First-principles data

| Crystal | System | Method | Remark | Result |
|---|---|---|---|---|
| freestanding (111)-oriented Hf₀.₅Zr₀.₅O₂ thin film 3 cation layers thick, cut from the ferroelectric orthorhombic Pca2_1 phase | polar c axis, alternating Hf/Zr planes, 1 × (F⁻ added to the positive face, O → F on the negative face) per 45 Å² surface cell | r²SCAN+rVV10 | not checked against measurements | effective coordination number in cation layer 1 (counted from the polarization's positive face) 5.8; effective coordination number in cation layer 2 (counted from the polarization's positive face) 6.7; effective coordination number in cation layer 3 (counted from the polarization's positive face) 5.9 |
| vacuum-separated ZrO₂ (111) slab containing 5 cation planes and constructed from the nonpolar orthorhombic structure (space group Pbcn) | indexed with a = 5.0 Å, b = 5.6 Å, c = 5.2 Å, slab cell relaxed in plane, per-area values normalized to the as-cut area, no adsorbates | r²SCAN+rVV10 | not checked against measurements; the Pbcn crystal isn't quite a minimum; the film left that phase as it relaxed, and what it became depends on the search | effective coordination number in cation layer 1 (counted from the surface, mean of both faces) 6.4; effective coordination number in cation layer 2 (counted from the surface, mean of both faces) 6.7; effective coordination number in cation layer 3 (counted from the surface, mean of both faces) 6.6 |